Computed values

1. SrSi2-type BaSi2, +0.5% [001] uniaxial strain: PBEsol energy relative to the unstrained structure 0.121 meV per atom, σ (uniaxial, tension positive) 0.311 GPa
2. NaLiCdTiO4 [I-4], +1.5% (001) biaxial strain: r2SCAN energy relative to the unstrained structure 0.770 meV per atom, direction-averaged in-plane stress σ_ip (positive for tension) 0.606 GPa
3. Al2AsSb [P3m1], +1% biaxial strain in the (0001) plane: LDA+SOC energy relative to the unstrained structure 2.077 meV per atom, direction-averaged in-plane stress σ_ip (positive for tension) 1.335 GPa
4. L10 NiFe [P4/mmm], +3% uniaxial strain along [100], other dimensions held: HSE06 (remark: doubtful) energy relative to the unstrained structure 10.34 meV per atom